First-principles data

We ran PBE0-D3(BJ) on the gas-phase reaction Li(OEt) → LiH + MeCHO and found that its imaginary frequency of the transition state (absolute value) is 128 cm-1, its C-H distance of the breaking bond at the TS is 2.900 angstrom, its Li-O distance of the breaking bond at the TS is 1.886 angstrom and its RTS(Li-H) for bond formation is 1.642 angstrom.
We ran HSE on Al substituting for Ti (Al_Ti) in anatase titanium dioxide (charge 0, spin 1/2, about Cs symmetry, nucleus: O with 2 Ti at 1.88 to 2.00 Å and 1 Al at 1.89 Å, 2.65 Å from the atom with the most spin, mean of 2 alike) (remark: a lower, rearranged state exists) and found that its ¹⁷O principal hyperfine coupling constant (smallest in magnitude) is -2.62 MHz, its intermediate-magnitude principal value of the ¹⁷O hyperfine tensor is -2.78 MHz, its largest-magnitude principal value of the ¹⁷O hyperfine tensor is -20.8 MHz and its A_iso^core(¹⁷O) is 4.89 MHz.